Simulation summary

crystal, symmetry, theory, result
orthorhombic Ag7ZnGa2Sn2, Cmmm, r2SCAN, average Bader charge of Ag -0.12 e; average Bader charge of Zn 0.33 e; average Bader charge of Ga 0.08 e; average Bader charge of Sn 0.16 e
tetragonal LaTaIr2Al, I-4m2, r2SCAN, average Bader charge of La 1.57 e; average Bader charge of Ta 1.26 e; average Bader charge of Ir -2.35 e; average Bader charge of Al 1.88 e
monoclinic Tb3Ni19B10, C2/m, r2SCAN, average Bader charge of Tb 1.62 e; average Bader charge of Ni -0.09 e; average Bader charge of B -0.32 e
triclinic Au5Sn, P-1, r2SCAN, average Bader charge of Au -0.17 e; average Bader charge of Sn 0.86 e
tetragonal Hf2Ga, I4/mcm, r2SCAN, average Bader charge of Hf 0.77 e; average Bader charge of Ga -1.55 e
RhPS, P213, r2SCAN, average Bader charge of Rh 0.26 e; average Bader charge of P 0.31 e; average Bader charge of S -0.57 e
tetragonal NbRh, P4/mmm, r2SCAN, average Bader charge of Nb 1.03 e; average Bader charge of Rh -1.03 e
rhombohedral LaCoNi2, R-3m, r2SCAN, average Bader charge of La 1.44 e; average Bader charge of Co -0.18 e; average Bader charge of Ni -0.63 e
zinc-blende ZnSe, F-43m, r2SCAN, average Bader charge of Zn 0.83 e; average Bader charge of Se -0.83 e
orthorhombic SrAlBi, Pnma, r²SCAN+rVV10, average Bader charge of Sr 1.39 e; average Bader charge of Al 0.30 e; average Bader charge of Bi -1.69 e
orthorhombic EuCo2Ga8, Pbam, r2SCAN, average Bader charge of Eu 1.23 e; average Bader charge of Co -0.56 e; average Bader charge of Ga -0.01 e
monoclinic LaSc3Te6, P21/m, r²SCAN+rVV10, average Bader charge of La 1.69 e; average Bader charge of Sc 1.69 e; average Bader charge of Te -1.13 e
Mg2GaAl3, R-3m, r2SCAN, average Bader charge of Mg 1.54 e; average Bader charge of Ga -1.76 e; average Bader charge of Al -0.44 e
SrY3Pt8, P3m1, r2SCAN, average Bader charge of Sr 1.32 e; average Bader charge of Y 1.78 e; average Bader charge of Pt -0.83 e
tetragonal Ti2TaAu, P4/mmm, r2SCAN, average Bader charge of Ti 1.11 e; average Bader charge of Ta -0.72 e; average Bader charge of Au -1.50 e
hexagonal TiCu2P2, P63/mmc, r2SCAN, average Bader charge of Ti 1.53 e; average Bader charge of Cu 0.28 e; average Bader charge of P -1.04 e